Compound & Symmetry & Functional & Remark & Formation energy [eV per atom] & measured \\
\hline
EuCd2As2 & P-3m1 & PBEsol & - & -0.64 & - \\
PdTe2 & Pa-3 & PW91 & doubtful: it includes the strain energy of another functional's geometry & -0.27 & PdTe2 (P-3m1): formation enthalpy -75.75 kJ/mol (298.15 K, solution calorimetry) \\